DFT results

wurtzite GaN with La on 33.3% of the cation sites, stress-free, one quasi-random Ga32La16N48 cell | HSE06 hybrid DFT (remark: not checked against measurements) | static permittivity perpendicular to c (at fixed strain) 15.66 | static permittivity along c (at fixed strain) 19.13
wurtzite GaN with Lu on 8.33% of the cation sites, (0001) film at -1% biaxial strain, one quasi-random Ga44Lu4N48 cell | r2SCAN meta-GGA (remark: not checked against measurements) | static permittivity perpendicular to c (at fixed strain) 9.64 | static permittivity along c (at fixed strain) 10.99